Relaxed structures from a DFT study of ZrCp(NMe2)3 adsorbed on a free monolayer of WSe2

They can include metastable forms and reference structures, such as a clean host or a free molecule. Learned potentials proposed many of the starting structures, and made any amorphous part.

A slab (C11H23N3Se32W16Zr), relaxed in r2SCAN+rVV10 with the first atom held:
86
Lattice="13.1999 0 0 -6.5999 11.4314 0 0 0 27" pbc="T T F"
Se 1.65 0.953 5
Se 4.953 0.955 5.002
Se 8.253 0.955 5.005
Se 11.551 0.955 5.001
Se 0.001 3.811 4.999
Se 3.301 3.812 4.997
Se 6.602 3.81 4.996
Se 9.903 3.811 5
Se -1.646 6.67 5
Se 1.652 6.672 5.001
Se 4.95 6.673 4.997
Se 8.252 6.672 4.996
Se -3.297 9.53 5
Se 0.004 9.529 5.002
Se 3.301 9.529 5.003
Se 6.602 9.53 5
W 0.002 1.907 6.665
W 3.3 1.906 6.663
W 6.603 1.909 6.667
W 9.904 1.907 6.668
W -1.646 4.765 6.665
W 1.65 4.765 6.662
W 4.954 4.766 6.66
W 8.249 4.767 6.659
W -3.298 7.622 6.661
W 0.002 7.623 6.666
W 3.303 7.623 6.666
W 6.602 7.622 6.661
W -4.947 10.481 6.667
W -1.647 10.481 6.665
W 1.653 10.481 6.669
W 4.952 10.482 6.666
Se 1.649 0.957 8.332
Se 4.95 0.955 8.331
Se 8.253 0.957 8.334
Se 11.557 0.954 8.336
Se 0.003 3.809 8.332
Se 3.305 3.816 8.32
Se 6.602 3.816 8.328
Se 9.897 3.817 8.322
Se -1.649 6.671 8.329
Se 1.652 6.668 8.331
Se 4.954 6.669 8.328
Se 8.252 6.671 8.327
Se -3.294 9.525 8.327
Se 0.002 9.528 8.332
Se 3.304 9.528 8.333
Se 6.601 9.526 8.326
H -4.973 10.282 10.622
H -1.729 4.645 10.678
H 10.486 2.438 10.848
H 3.146 2.172 10.863
H 1.745 4.449 10.973
H 5.84 10.26 11.349
H 2.745 0.007 11.352
C -4.704 10.788 11.562
C -1.304 4.516 11.686
H -0.385 5.101 11.735
C 2.816 2.669 11.764
C 2.082 3.872 11.822
C 10.906 2.367 11.862
N -1.062 3.126 11.987
N 0.779 0.09 12.107
H 11.067 1.305 12.068
H -4.366 9.997 12.252
C 6.259 10.613 12.304
H -2.029 4.96 12.387
H 10.135 2.727 12.562
Zr 0.524 2.046 12.781
H 6.571 9.721 12.87
H 5.459 11.089 12.876
C 3.035 2.223 13.09
C 1.843 4.173 13.183
H 3.555 1.322 13.381
H 1.292 5.023 13.561
C 2.438 3.157 13.969
N -0.314 1.633 14.624
H -1.631 3.261 14.687
H -5.683 11.391 14.93
H 2.428 3.1 15.047
C -1.202 2.511 15.354
C 0.253 0.623 15.491
H 11.17 1.949 15.813
H 12.667 0.001 15.946
H -0.684 3.039 16.172
H 0.833 1.062 16.32

A slab (C11H23N3Se32W16Zr), relaxed in r2SCAN+rVV10 with the first atom held:
86
Lattice="13.1999 0 0 -6.5999 11.4314 0 0 0 27" pbc="T T F"
Se 1.65 0.953 5
Se 4.953 0.955 5.001
Se 8.25 0.957 5.007
Se 11.549 0.955 5.006
Se 0 3.814 5.005
Se 3.301 3.817 5.002
Se 6.6 3.814 5.01
Se 9.898 3.813 5.009
Se -1.652 6.67 5.005
Se 1.652 6.67 5.004
Se 4.952 6.67 5.008
Se 8.249 6.669 5.01
Se -3.299 9.527 5.005
Se 0.001 9.53 5.003
Se 3.302 9.53 5.005
Se 6.6 9.527 5.007
W 0.001 1.907 6.666
W 3.301 1.91 6.66
W 6.599 1.907 6.672
W 9.901 1.908 6.672
W -1.651 4.766 6.67
W 1.652 4.766 6.67
W 4.949 4.765 6.673
W 8.249 4.765 6.676
W -3.3 7.623 6.672
W -0.001 7.623 6.665
W 3.301 7.625 6.669
W 6.601 7.624 6.674
W -4.949 10.481 6.668
W -1.649 10.482 6.668
W 1.651 10.482 6.669
W 4.951 10.482 6.672
Se 1.657 0.959 8.326
Se 4.942 0.958 8.33
Se 8.249 0.954 8.336
Se 11.553 0.956 8.336
Se 0 3.811 8.332
Se 3.301 3.807 8.337
Se 6.596 3.811 8.341
Se 9.902 3.812 8.338
Se -1.647 6.671 8.335
Se 1.649 6.675 8.33
Se 4.949 6.671 8.337
Se 8.25 6.671 8.339
Se -3.299 9.53 8.335
Se 0.002 9.527 8.33
Se 3.3 9.529 8.335
Se 6.602 9.531 8.338
H 1.816 4.962 10.608
H -1.378 10.626 10.676
H 6.304 1.345 10.818
H 0.371 1.726 10.992
H 4.251 4.995 11.102
H -4.831 10.878 11.067
H 0.754 3.903 11.543
C 1.639 4.534 11.607
C -1.771 10.779 11.694
C 5.891 1.456 11.834
H -2.7 10.216 11.779
C 1.47 0.034 11.923
C 0.736 1.238 11.883
N 4.632 0.748 11.979
H 5.776 2.526 12.019
N 2.788 3.799 12.077
C 3.939 4.686 12.113
H 1.408 5.383 12.27
H -1.035 10.329 12.379
H 6.651 1.078 12.535
H 4.792 4.215 12.607
H 3.71 5.605 12.675
Zr 3.075 1.862 12.792
C 0.577 1.699 13.213
C -4.832 11.179 13.277
H 0.07 2.604 13.516
H -4.268 10.333 13.641
C 1.21 0.774 14.076
N 3.992 2.328 14.587
H 5.255 0.657 14.658
H 2.835 4.055 14.882
H 1.268 0.845 15.152
C 4.883 1.449 15.311
C 3.498 3.389 15.44
H 5.751 1.999 15.707
H 4.325 3.995 15.84
H 4.387 0.974 16.174
H 2.94 2.999 16.307

A slab (C11H23N3Se32W16Zr), relaxed in r2SCAN+rVV10 with the first atom held:
86
Lattice="13.1999 0 0 -6.5999 11.4314 0 0 0 27" pbc="T T F"
Se 1.65 0.953 5
Se 4.948 0.953 5.005
Se 8.248 0.952 5.001
Se 11.548 0.953 5
Se -0.001 3.814 5.004
Se 3.297 3.81 5.005
Se 6.599 3.812 5.002
Se 9.898 3.813 5.003
Se -1.652 6.671 5.008
Se 1.647 6.668 5.007
Se 4.949 6.67 5.005
Se 8.248 6.671 5.007
Se -3.3 9.526 5.006
Se -0.003 9.526 5.007
Se 3.297 9.525 5.005
Se 6.599 9.525 5.002
W 0 1.906 6.664
W 3.297 1.905 6.669
W 6.601 1.907 6.666
W 9.897 1.906 6.665
W -1.653 4.764 6.669
W 1.648 4.763 6.672
W 4.95 4.763 6.667
W 8.248 4.763 6.668
W -3.302 7.624 6.672
W -0.002 7.621 6.673
W 3.298 7.619 6.669
W 6.598 7.624 6.672
W -4.953 10.48 6.666
W -1.652 10.479 6.671
W 1.648 10.48 6.669
W 4.95 10.478 6.665
Se 1.642 0.951 8.332
Se 4.952 0.955 8.331
Se 8.25 0.954 8.333
Se 11.549 0.954 8.323
Se -0.005 3.809 8.334
Se 3.301 3.81 8.334
Se 6.599 3.811 8.333
Se 9.898 3.809 8.333
Se -1.653 6.669 8.337
Se 1.649 6.668 8.337
Se 4.947 6.667 8.334
Se 8.249 6.668 8.334
Se -3.305 9.531 8.338
Se -0.002 9.528 8.336
Se 3.299 9.525 8.331
Se 6.6 9.535 8.335
H 6.658 7.667 10.616
H 3.318 0.811 10.732
H 1.817 2.718 10.771
H 4.437 10.681 10.904
H 11.854 1.774 11.235
H -4.235 8.173 11.27
H 5.32 8.587 11.312
C 6.278 8.122 11.544
C 3.013 0.573 11.763
C 1.576 2.456 11.815
H -3.5 10.919 11.878
C 4.643 11.16 11.85
N 1.666 1.034 12.038
C 11.67 1.061 12.026
H 0.577 2.833 12.032
N 7.22 9.073 12.085
H 6.096 7.288 12.243
C -4.686 8.426 12.243
H 3.749 1.039 12.436
H 2.292 3.007 12.445
H 8.419 7.486 12.809
H -3.987 9.062 12.791
Zr -6.175 11.012 12.839
C 4.546 10.559 13.13
H 4.255 9.539 13.332
C 11.843 1.288 13.411
H -1.019 2.206 13.87
C 11.512 0.094 14.096
N -5.176 10.762 14.631
H 2.399 1.182 14.692
H 7.159 8.871 14.927
H 4.944 11.376 15.165
C 2.174 0.338 15.346
C -5.475 9.627 15.479
H -3.473 11.365 15.721
H -4.555 9.15 15.847
H 1.625 0.721 16.222
H 7.134 9.913 16.364

A slab (C11H23N3Se32W16Zr), relaxed in r2SCAN+rVV10 with the first atom held:
86
Lattice="13.1999 0 0 -6.5999 11.4314 0 0 0 27" pbc="T T F"
Se 1.65 0.953 5
Se 4.951 0.957 4.997
Se 8.25 0.957 5.001
Se 11.55 0.96 4.998
Se 0.002 3.816 5.001
Se 3.3 3.817 5
Se 6.601 3.816 4.997
Se 9.905 3.816 4.997
Se -1.648 6.674 5.003
Se 1.65 6.674 5.004
Se 4.95 6.675 5.001
Se 8.252 6.678 4.998
Se -3.299 9.53 4.999
Se 0.001 9.531 5.002
Se 3.297 9.531 5.001
Se 6.599 9.531 4.999
W 0.001 1.91 6.664
W 3.302 1.91 6.661
W 6.599 1.911 6.663
W 9.901 1.912 6.663
W -1.648 4.768 6.666
W 1.651 4.768 6.667
W 4.952 4.769 6.664
W 8.255 4.769 6.657
W -3.298 7.628 6.667
W 0.001 7.627 6.668
W 3.3 7.627 6.667
W 6.601 7.627 6.665
W -4.949 10.481 6.664
W -1.65 10.484 6.664
W 1.649 10.485 6.667
W 4.947 10.486 6.661
Se 1.655 0.956 8.324
Se 4.946 0.956 8.327
Se 8.25 0.961 8.329
Se 11.55 0.958 8.329
Se 0.001 3.814 8.332
Se 3.303 3.814 8.329
Se 6.607 3.821 8.321
Se 9.9 3.817 8.328
Se -1.65 6.674 8.332
Se 1.651 6.673 8.333
Se 4.952 6.673 8.331
Se 8.252 6.671 8.327
Se -3.298 9.536 8.333
Se -0.003 9.533 8.334
Se 3.3 9.533 8.331
Se 6.595 9.536 8.325
H 5.597 2.598 10.655
H 8.235 8.559 10.657
H 6.462 0.357 10.812
H 0.48 0.493 11.085
H 2.084 2.631 11.056
H -2.547 8.306 11.059
H 7.307 9.731 11.6
C 5.16 2.501 11.661
H 4.266 3.123 11.694
C -5.066 9.024 11.651
C 6.071 0.33 11.842
C 1.768 2.09 11.936
C 0.924 0.96 11.951
N 4.865 1.125 11.977
C -2.773 8.676 12.072
N -3.839 9.662 12.062
H -0.704 10.713 12.096
H 7.852 8.213 12.342
H 5.899 2.927 12.359
H 6.873 0.698 12.501
H -1.853 9.083 12.498
H -3.048 7.801 12.681
Zr 3.226 0.132 12.787
C 0.777 0.54 13.296
C 2.144 2.373 13.271
H 2.798 3.17 13.594
H -6.398 11.123 13.638
C 1.526 1.419 14.114
N -2.488 10.989 14.564
H 5.472 1.15 14.669
H -3.747 9.331 14.83
H 1.621 1.363 15.188
C 5.052 0.369 15.306
C -3.041 9.942 15.396
H -0.716 11.192 15.692
H -2.249 9.278 15.776
H 4.583 0.856 16.177
H -3.569 10.345 16.276

A slab (C11H23N3Se32W16Zr), relaxed in r2SCAN+rVV10 with the first atom held:
86
Lattice="13.1999 0 0 -6.5999 11.4314 0 0 0 27" pbc="T T F"
Se 1.65 0.953 5
Se 4.942 0.954 5.009
Se 8.239 0.952 5.004
Se 11.541 0.951 4.996
Se -0.006 3.815 4.998
Se 3.293 3.811 5.01
Se 6.589 3.81 5.009
Se 9.891 3.812 5.002
Se -1.656 6.669 5.002
Se 1.644 6.669 5.006
Se 4.943 6.667 5.008
Se 8.241 6.667 5.004
Se -3.306 9.528 5.004
Se -0.008 9.528 5.007
Se 3.292 9.526 5.004
Se 6.595 9.525 5.005
W -0.006 1.907 6.655
W 3.291 1.906 6.674
W 6.593 1.905 6.672
W 9.892 1.905 6.663
W -1.657 4.763 6.666
W 1.64 4.763 6.671
W 4.941 4.763 6.676
W 8.242 4.763 6.67
W -3.308 7.619 6.665
W -0.007 7.622 6.669
W 3.294 7.623 6.671
W 6.593 7.62 6.67
W -4.956 10.482 6.669
W -1.657 10.479 6.672
W 1.644 10.479 6.671
W 4.943 10.478 6.666
Se 1.633 0.96 8.332
Se 4.942 0.953 8.338
Se 8.246 0.954 8.335
Se 11.547 0.957 8.32
Se -0.011 3.802 8.329
Se 3.288 3.811 8.342
Se 6.593 3.81 8.338
Se 9.893 3.808 8.331
Se -1.658 6.668 8.331
Se 1.643 6.671 8.334
Se 4.943 6.67 8.338
Se 8.245 6.668 8.334
Se -3.308 9.521 8.331
Se -0.007 9.526 8.336
Se 3.296 9.529 8.336
Se 6.595 9.528 8.332
H -1.556 4.818 10.716
H -3.589 11.333 10.657
H 0.847 5.086 10.757
H 5.852 10.98 10.908
H 10.732 1.58 11.172
H 3.745 2.143 11.32
H -5.088 10.665 11.311
C -4.198 11.24 11.57
C -1.502 4.45 11.754
C 0.856 4.687 11.784
C 5.536 11.425 11.84
H 10.848 3.789 11.919
H 1.82 4.19 11.925
C 11.227 1.063 11.98
N -0.252 3.78 12.012
N 2.068 1.103 12.111
C 3.29 1.874 12.287
H -3.598 10.645 12.278
H -1.626 5.332 12.403
H 0.823 5.55 12.467
H 4.042 1.299 12.849
Zr 0.3 1.955 12.825
H 3.104 2.793 12.847
C 5.969 11.045 13.135
C 11.097 1.351 13.359
H 6.676 10.261 13.364
H 10.487 2.13 13.793
C 11.923 0.45 14.075
N 0.994 2.668 14.637
H -0.08 4.465 14.678
H 2.142 0.94 14.96
H 12.046 0.417 15.147
C 0.502 3.828 15.346
C 1.777 1.815 15.505
H 1.331 4.428 15.754
H 2.654 2.347 15.905
H -0.139 3.551 16.198
H 1.196 1.457 16.371

A slab (C11H23N3Se32W16Zr), relaxed in r2SCAN+rVV10 with the first atom held:
86
Lattice="13.1999 0 0 -6.5999 11.4314 0 0 0 27" pbc="T T F"
Se 1.65 0.953 5
Se 11.551 0.95 5.006
Se 4.954 0.951 5.003
Se 8.253 0.952 5.006
Se 0.001 3.807 5.004
Se 3.304 3.808 4.999
Se 6.605 3.807 5.005
Se 9.903 3.807 5.007
Se -1.646 6.664 5.004
Se 1.655 6.666 5.001
Se 4.954 6.666 5.001
Se 8.253 6.664 5.005
Se -3.294 9.521 4.998
Se 0.004 9.523 5.002
Se 3.303 9.524 5.004
Se 6.601 9.522 5.001
W 0.002 1.902 6.669
W 3.302 1.904 6.666
W 6.602 1.903 6.671
W 9.903 1.902 6.672
W -1.646 4.761 6.67
W 1.654 4.759 6.664
W 4.953 4.761 6.666
W 8.254 4.761 6.67
W -3.295 7.618 6.667
W 0.003 7.618 6.666
W 3.306 7.617 6.667
W 6.602 7.617 6.668
W -4.944 10.475 6.659
W -1.647 10.475 6.665
W 1.652 10.477 6.667
W 4.954 10.476 6.669
Se 1.653 0.944 8.326
Se 4.95 0.948 8.332
Se 8.251 0.949 8.335
Se 11.554 0.948 8.336
Se 0.006 3.808 8.334
Se 3.304 3.813 8.33
Se 6.601 3.811 8.336
Se 9.903 3.809 8.336
Se -1.645 6.667 8.334
Se 1.656 6.663 8.326
Se 4.951 6.661 8.335
Se 8.254 6.667 8.333
Se -3.297 9.524 8.33
Se 0.003 9.523 8.333
Se 3.3 9.523 8.331
Se 6.611 9.526 8.327
H 5.25 8.519 10.614
H 2.304 2.464 10.705
H 4.683 2.768 10.775
H 6.62 6.476 11.015
H 0.652 5.537 11.116
H 1.789 7.957 11.089
C 4.83 8.409 11.627
H 3.818 8.81 11.608
C 2.228 2.882 11.722
C 4.572 3.148 11.803
H 1.249 3.352 11.815
N 3.296 3.813 11.989
H 5.412 3.822 11.991
C 0.992 6.086 11.983
C 6.223 6.549 12.041
C 1.595 7.361 11.968
N 4.854 7.033 12.061
H 5.442 9.047 12.284
H 2.264 2.022 12.411
H 4.682 2.287 12.48
H 6.308 5.566 12.51
H 6.889 7.227 12.597
Zr 3.411 5.724 12.805
C 0.936 5.644 13.327
C 1.915 7.71 13.303
H 2.398 8.621 13.624
H 0.545 4.697 13.67
C 1.501 6.651 14.144
N 4.355 5.211 14.573
H 3.577 3.267 14.68
H 5.246 7.093 14.829
H 1.609 6.612 15.218
C 4.076 4.001 15.316
C 5.034 6.185 15.399
H 5.002 3.547 15.698
H 5.991 5.791 15.774
H 3.43 4.191 16.189
H 4.438 6.47 16.282
